Simulation summary

Q: What does BEEF-vdW on rescaled rev-vdW-DF2 geometries give for one S atom replacing an Si atom in the topmost plane of the tetragonal MoSi<sub>2</sub>(110) surface terminated by both Mo and Si (S relaxes off the site) (remark: the same calculation in rev-vdW-DF2 missed its lab check on pure metals)?
A: The substitution energy of S for Si (S referenced to gas-phase H<sub>2</sub>S minus H<sub>2</sub>, Si to solid Si) is -0.91 eV and the ΔE<sub>seg</sub> (this site minus the equivalent site at 4.5 Å depth) is -2.30 eV.